First-principles data

aqueous [In(C4H4O5)(H2O)3]⁺ ion, octahedral, singlet, ligand bound by 1 alcohol OH and 2 carboxyl O, protonated at coordinated alcohol O; ligand, in any protonation state: L-malate by ωB97M-V/SMD//B3LYP-D4 with no outer waters -> lowest Wiberg bond order from In to the ligand's carboxyl O 0.39, highest Wiberg bond order from In to the ligand's carboxyl O 0.41, Wiberg bond order from In to the ligand's alcohol OH 0.26, lowest Wiberg bond order from In to water 0.31, highest Wiberg bond order from In to water 0.32